Calculated properties

CNH* dissociation to CN* + H* over Si-terminated HfSi(210) (lattice constants b < c < a) was studied in rev-vdW-DF2, where its N-H distance in the transition state (breaking bond) equals 1.36 Å, its magnitude of the transition state's imaginary frequency (rigid slab) equals 1200 cm-1, its net Bader charge on the adsorbate in the transition state equals -1.05 e and its zero-point correction to the forward barrier equals -0.19 eV.
Within r2SCAN+rVV10, the reaction Si-O + H2O → Si-OH + H-O of one molecule with one Si-O bond in amorphous TiSi2O6 (at one 1.64 Å bond picked for a low product, with the attacked Si bonded to 4 O, and the leaving O to 1 Si and 1 Ti at an angle of 140° to the bond, with the molecule beside it, before it reacts) (remark: a learned potential made the glass; other bonds change too) is found to have a Bader charge of the attacked Si of 3.25 e, a Bader charge of the leaving O of -1.39 e, a Bader charge of the molecule's O of -1.30 e and a Bader charge of the transferred H of 0.68 e.
Hf in place of one Si atom in the top plane of the Si-terminated C49-TiSi2(021) surface (axes a < c < b) was studied in RPBE on rescaled rev-vdW-DF2 geometries (remark: the same calculation in rev-vdW-DF2 missed its lab check on pure metals; the real surface would probably be partly covered by its own adatoms; metastable, as the impurity lies lower away from the site), where its substitution energy (Hf taken from solid Hf, Si returned to solid Si) equals 0.91 eV and its segregation energy (from the like site 5.4 Å deep, negative if this site is favored) equals -0.38 eV.
Be solute in N1 Nb1 (P-6m2, hexagonal) (rich limits from the elemental reference phases or the onset of spontaneous vacancy formation, neglecting secondary compound phases) was studied in RPBE on r2SCAN geometries (remark: the same calculation in r2SCAN missed its lab check), where its equilibrium activation energy of diffusion by Nb vacancies, from its most stable site (Nb-rich) equals 5.42 eV, its equilibrium activation energy of diffusion by N vacancies, from its most stable site (Nb-rich) equals 5.41 eV, its equilibrium activation energy of diffusion by Nb vacancies, from its most stable site (N-rich) equals 2.48 eV and its equilibrium activation energy of diffusion by N vacancies, from its most stable site (N-rich) equals 10.11 eV.